Task: estimate the HSE06 ΔSCF on r²SCAN+rVV10 geometries result for a P atom (bonded to 3 H, and to Al of the surface) of intact adsorbed PH3 on bare α-Al2O3(0001) (coverage 0.73 per nm²) (remark: not checked against measurements).
Answer: P 2p3/2 chemical shift referenced to the phosphorus atom bonded to 3 H in the free PH₃ molecule 0.78 eV

Q: What does RPBE ΔSCF on r²SCAN+rVV10 geometries give for a P atom (bonded to 3 H, and to Ni of the surface) of intact adsorbed PH3 on bare Pnma-NiSi(010) (shortest cell edge along b) (coverage 0.89 per nm²) (remark: not checked against measurements; the thin slab distorts; the surface is metastable, as it has a lower form; at best metastable, as a reacted form is lower)?
A: The phosphorus 2p3/2 core-electron binding energy shift (ΔCEBE) from P bonded to 3 H in gaseous PH₃, after addition of the work function of the surface without adsorbate is -1.67 eV.

Q: What does RPBE ΔSCF on r²SCAN+rVV10 geometries give for a P atom (bonded to 3 Cl, and to Cu of the surface) of intact adsorbed PCl3 on bare (111)-oriented copper surface (coverage 1.14 per nm²) (remark: not checked against measurements; at best metastable, as a reacted form is lower)?
A: The phosphorus 2p3/2 core-electron binding energy shift (ΔCEBE) from P bonded to 3 Cl in gaseous PCl₃, after addition of the work function of the surface without adsorbate is -2.80 eV.

Task: estimate the RPBE ΔSCF on r²SCAN+rVV10 geometries result for a P atom (bonded to 3 H, and to Ru of the surface) of intact adsorbed PH3 on bare (0001)-oriented ruthenium surface (coverage 0.99 per nm²) (remark: not checked against measurements; at best metastable, as a reacted form is lower).
Answer: phosphorus 2p3/2 core-electron binding energy shift (ΔCEBE) from P bonded to 3 H in gaseous PH₃, after addition of the work function of the surface without adsorbate -1.54 eV